DFT results

GdCu8Mg3Si4PTe3Se12 [Pm] was studied in r²SCAN, where its volume equals 23 Å³ per atom. Within r²SCAN, Na2CdSiO4 [Pc] is found to have a volume of 14 Å³ per atom. Within r²SCAN, Dy2Ni4H [Imm2] is found to have a volume of 13 Å³ per atom. GdAg8In7Te12Se4 [P1] was studied in r2SCAN+rVV10, where its volume equals 32 Å³ per atom.